Computed values

| compound | space group | case | functional | static dielectric constant | observed |
|---|---|---|---|---|---|
| BeO | P42/mnm | +4.5% uniaxial strain along [100] | r²SCAN | 7 | unstrained BeO (P63mc): static permittivity = 6.7 (at 1 GHz) |
| SiO2 (silica) | C2221, no. 20 | +1.5% strain applied along the [001] axis | r²SCAN | 4 | unstrained SiO2 (amorphous): static permittivity = 3.78 (298 K) |